DFT results

We ran the study of adsorption in HSE06 (starting from r2SCAN's structures) on Zr2GeSi3(102) surface [No. 38] and found that its ΔE_H* (HSE06) is -0.61 eV.
When the (100) surface of Sr4Sb2S [I-42d] (slab: large) is calculated with the study of adsorption in HSE06 (starting from r2SCAN+rVV10's structures) (remark: at this coverage), the ΔE_H* (HSE06) is 0.52 eV.
When the (111) surface of HfTiO4 [P2/c] is calculated with the study of adsorption in HSE06 (starting from r2SCAN's structures), the ΔE_H* (HSE06) is -0.04 eV.
When Zr3TaC4(010) surface [No. 65] is calculated with the study of adsorption in HSE06 (starting from r2SCAN's structures), the ΔE_H* (HSE06) is -0.45 eV.
We ran the study of adsorption in HSE06 (starting from r2SCAN+rVV10's structures) on MgNiAs(210) surface [No. 62] and found that its ΔE_H* (HSE06) is -0.24 eV.
When IrSb(10-10) surface [No. 194] is calculated with the study of adsorption in HSE06 (starting from r2SCAN's structures), the ΔE_H* (HSE06) is -0.53 eV, the HSE06 adsorption energy of CO is -1.39 eV and the HSE06 adsorption energy difference E_ads(H) − E_ads(CO) is 0.86 eV.
We ran the study of adsorption in HSE06 (starting from r2SCAN's structures) on the (110) surface of NiP [Cmcm] and found that its ΔE_H* (HSE06) is -0.67 eV, its ΔE_S* (HSE06) is -0.31 eV and its E_ads(H) − E_ads(S) (HSE06) is -0.36 eV.
When Sr5N3(100) surface [No. 12] is calculated with the study of adsorption in HSE06 (starting from r2SCAN+rVV10's structures), the ΔE_H* (HSE06) is -1.51 eV.